With r2SCAN+rVV10, we obtain for sodium incorporated on the germanium sublattice (Na_Ge) in cristobalite-like germanium diselenide (space group No. 122) (remark: this charge state isn't settled) a nearest-neighbour distance d_NN of Na (neighbour: Se), charge +3 of 2.87 angstrom, an off-centre displacement of the Na atom at charge +3 of 1.79 angstrom, a nearest-neighbour distance d_NN of Na (neighbour: Se), charge +1 of 2.72 angstrom, an off-centre displacement of the Na atom at charge +1 of 1.94 angstrom, a nearest-neighbour distance d_NN of Na (neighbour: Se), charge -1 of 2.70 angstrom and an off-centre displacement of the Na atom at charge -1 of 1.95 angstrom.